SnGeSi10 in Cm, No. 8, neutral germanium self-interstitial, 36-atom cell, chemical potentials of the pure elements
functional: DFT (PBE)
remark: doubtful
formation energy: 3.26 eV

CuAl7 in P2/m, neutral Cu vacancy, 32-atom cell, Al-rich
functional: PET-MAD-S 1.6 (machine-learned potential)
formation energy: 0.77 eV